First-principles data

Crystal & Symmetry & Case & Functional & Remark & Equilibrium E$_a$ for Ni-vacancy-assisted diffusion from the ground-state site, Ni-rich [eV] & Q (V_Al mechanism, equilibrium, Ni-rich, from the most stable site) [eV] & Q (V_Ni mechanism, equilibrium, Al-rich, from the most stable site) [eV] & Equilibrium E$_a$ for Al-vacancy-assisted diffusion from the ground-state site, Al-rich [eV] \\
\hline
trigonal Ni$_2$Al$_3$ & P-3m1, trigonal & Pd in solid solution, Δμ$_i$ ≤ 0 and vacancy E$_f$ ≥ 0 as the only bounds on the rich limits, no limits from other compounds & RPBE on r2SCAN geometries & the same calculation in r2SCAN missed its lab check; this route is in doubt & 4.19 & 2.57 & 2.69 & 6.03 \\